Simulation summary

With r²SCAN, we obtain for the (100) surface of PtNi4Cu4 in I4/mmm (7.6 Å film) (remark: doubtful) a surface energy of 2.1 J/m2. With r²SCAN, we obtain for Mg2 Tl1 in P6̄2m, No. 189 a density of states within about 0.2 eV of the Fermi level of 0.349 states/eV per atom. Calculations on a neutral Cr-on-Mo antisite in V4MoCr3 in Pmmm (32-atom cell) with revTPSS yield a density of states within about 0.4 eV of the Fermi level of 1.021 states/eV per atom. Calculations on the (001) surface of LaFeAl4 in Pmma (13.8 Å film) with HSE06 yield a calculated band gap of 0.0 eV. Calculations on Ag10 Al1 Au2 Sn3 in P4mm, No. 99 (middle impurity pair) with PBEsol (remark: doubtful) yield a density of states within about 0.4 eV of the Fermi level of 0.277 states/eV per atom. With r²SCAN, we obtain for silicon on the phosphorus site (Si_P) (site 2 of 2) in Ca1 Na2 O7 P2 in P1̄, No. 2 (sublattice concentration 1/8) a net spin moment of the cell of 1 μB and a largest spin moment on one atom of 0.347 μB. Calculations on Bi1 In6 Ni4 Sb1 in Amm2, No. 38 with PBEsol yield a density of states within about 0.4 eV of the Fermi level of 0.478 states/eV per atom, a highest zone-centre vibration of the computed cell of 197.6 cm⁻¹ and an energy of mixing from Ni2In3Bi and Ni2In3Sb in the Fmm2 structure of -1.510 meV/atom. Calculations on Ti8Si in I4/mmm with PBEsol yield a density of states within about 0.2 eV of the Fermi level of 1.189 states/eV per atom, a shear modulus (Hill average) of 48.30 GPa, a Young's modulus (Hill average) of 128.6 GPa, an elastic constant C11 of 189.4 GPa, an elastic constant C12 of 87.90 GPa and an elastic constant C13 of 105.4 GPa.